First-principles data

| Formula | Symmetry | Method | Remark | Bulk modulus B0 [GPa] |
|---|---|---|---|---|
| rhombohedral LaGaIn2O6 | #148 | DFT (PBEsol) | - | 128 |
| orthorhombic ordered MgS0.25Te0.25Se0.5 | #38 | LDA+SOC | - | 49 |
| hexagonal Sc4InSnC2 | #187 | SevenNet-l3i5 (machine-learned potential) | - | 88 |
| Ba3CaAu | Pm-3m | DFT (PBEsol) | - | 18 |
| CaLa2TiO6 | C2/m | DFT (PBEsol) | - | 141 |
| Cs2AcLaS3O | Pm | DFT (PBEsol) | - | 35 |
| tetragonal CrMoCo8 | #83 | DFT (PBEsol) | doubtful | 238 |
| monoclinic Cs2AuCuSe2 | #12 | SevenNet-0 (machine-learned potential) | - | 13 |
| monoclinic RbCdIrBr4Cl2 | #5 | HISS | - | 17 |
| orthorhombic Ti2CoRuPt2Al2 | #21 | hybrid DFT (HSE06) | - | 205 |
| cubic ScPdCoIn | #216 | PET-OMat-S (machine-learned potential) | - | 117 |
| rhombohedral MgGa2HfO6 | #146 | DFT (PBEsol) | - | 180 |